First-principles data

At the PBEsol level, ScTi3As2 [I4mm] shows a near-Fermi-level density of states (DOS, window half-width ≈ 0.4 eV) of 0.793 states/eV per atom.

At the MS1 level, Se substituting for B (site 3 of 3) in hP12-WB2 [P63/mmc] (1 in 32) (remark: doubtful: it includes the strain energy of another functional's geometry) shows a substitution energy E_sub of 4.66 eV.